Q: What does DFT (r2SCAN) give for NiGaGe (space group P4/nmm)?
A: The heat of formation is -0.21 eV/atom.

Task: estimate the revTPSS result for hexagonal rhodium monoboride (RhB) (space group P6<sub>3</sub>/mmc, hexagonal).
Answer: calculated E<sub>gap</sub> 0.00 eV

Q: What does DFT-PBEsol give for cubic MgCs<sub>2</sub>GeCl<sub>6</sub> (space group Fm-3m, cubic)?
A: The direction-averaged hole mass m<sub>h</sub> (harmonic mean) is 1.297 m_0, the G<sub>VRH</sub> is 18.23 GPa, the VRH Young's modulus is 46.26 GPa, the second-order elastic constant C<sub>11</sub> is 64.09 GPa and the second-order elastic constant C<sub>12</sub> is 17.99 GPa.

Q: What does DFT (r2SCAN) give for hexagonal GaRbGe (space group P6<sub>3</sub>/mmc, hexagonal)?
A: The electron band mass is 0.26 m_0.

Q: What does AK13 give for monoclinic CdCu<sub>2</sub>SiTe<sub>3</sub>Se (space group Cm, monoclinic) (remark: doubtful)?
A: The average electronic part of the relative permittivity is 9.051 and the mean long-wavelength refractive index is 3.009.

Q: What does DFT-PBEsol give for Sc4PdNi2Cu (space group R-3m)?
A: The electronic density of states near the Fermi level (within about 0.2 eV) is 0.656 states/eV per atom.

Q: What does MACE-MPA-0+D3(BJ) (machine-learned potential) give for monoclinic ThHf<sub>2</sub>O<sub>3</sub>I<sub>6</sub> (space group Cm, monoclinic)?
A: The heat of formation is -2.19 eV/atom.

Q: What does r2SCAN+D3(BJ) give for trigonal Ga<sub>2</sub>In<sub>2</sub>STe<sub>3</sub> (space group P3m1, trigonal) ((0001) plane strained biaxially by +1.5%)?
A: The volume is 31.3 Å³/atom.

Task: estimate the AM05 result for orthorhombic SnPbSeS (space group Pmm2, orthorhombic) ((100) plane strained biaxially by +1%).
Answer: strain energy 1.381 meV/atom and mean biaxial stress (tension positive) 0.858 GPa

Q: What does DFT-PBEsol give for V5Ni (space group Cmmm) (at 1.5 GPa)?
A: The electronic density of states near the Fermi level (within about 0.2 eV) is 1.201 states/eV per atom.

Task: estimate the MACE-MPA-0 (machine-learned potential) result for SmAs2O4Br (space group P4/mmm).
Answer: heat of formation -1.76 eV/atom

Task: estimate the DFT-PBEsol result for ZrW2N3 (space group Cm).
Answer: volume 10.6 Å³/atom

Q: What does DFT (LDA) give for Cd3Hg2S4Te (space group Imm2) (+3% biaxial strain in the (100) plane) (remark: without LO-TO splitting)?
A: The highest optical phonon frequency at Γ is 269 cm⁻¹.

Q: What does TASK give for Ag2ZnGeSe2S2 (space group C2)?
A: The calculated E<sub>gap</sub> is 1.26 eV.

Q: What does DFT-PBEsol give for AcBr2I (space group Cmcm) (+1% uniaxial strain along [010])?
A: The lowest zone-centre optic mode frequency (negative when imaginary) is 40.68 cm⁻¹, the average electronic part of the relative permittivity is 4.904 and the mean long-wavelength refractive index is 2.214.

Q: What does WC give for orthorhombic Mg<sub>2</sub>BaO<sub>3</sub> (space group Immm, orthorhombic) (under 2 GPa)?
A: The volume is 13.1 Å³/atom.

Task: estimate the hybrid DFT (HSE06) result for tetragonal AuRb<sub>5</sub>O<sub>2</sub>Te (space group P4/mmm, tetragonal).
Answer: calculated density 4.221 g/cc, average distance from each atom to its closest neighbor 2.664 Å, lattice parameter a 5.685 Å, unit cell dimension c 9.542 Å and avg. NN distance at the Au site (2 neighbors) 1.998 Å

Task: estimate the DFT (r2SCAN) result for orthorhombic Mo<sub>2</sub>W<sub>3</sub>Ta (space group Cmm2, orthorhombic).
Answer: EPC constant λ 0.260 and electronic mean free path ℓ at 300 K 16.86 nm

Task: estimate the DFT (r2SCAN) result for tetragonal NiPdSi (space group P4/nmm, tetragonal).
Answer: heat of formation -0.65 eV/atom

Task: estimate the MACE-MPA-0 (machine-learned potential) result for monoclinic Al<sub>2</sub>Cu<sub>3</sub>Ni<sub>2</sub> (space group C2/m, monoclinic).
Answer: K<sub>0</sub> 143 GPa

Task: estimate the AM05 result for cubic TcCsF<sub>6</sub> (space group Fm-3m, cubic).
Answer: electronic density of states near the Fermi level (within about 0.2 eV) 2.094 states/eV per atom, G<sub>VRH</sub> 2.45 GPa, VRH Young's modulus 6.77 GPa, second-order elastic constant C<sub>11</sub> 23.60 GPa, second-order elastic constant C<sub>12</sub> 2.70 GPa and second-order elastic constant C<sub>44</sub> 0.32 GPa

Q: What does hybrid DFT (HSE06) give for monoclinic Cd<sub>2</sub>CaCs<sub>2</sub>Se<sub>4</sub> (space group C2/m, monoclinic) ((010) plane strained biaxially by -3%)?
A: The calculated E<sub>gap</sub> is 2.38 eV.

Q: What does hybrid DFT (HSE06) give for Ba2CdS3 (space group Immm)?
A: The calculated lowest direct bandgap is 2.776 eV.

Task: estimate the DFT-PBEsol result for orthorhombic TlNa<sub>2</sub>PO<sub>4</sub> (space group Imm2, orthorhombic).
Answer: heat of formation -1.92 eV/atom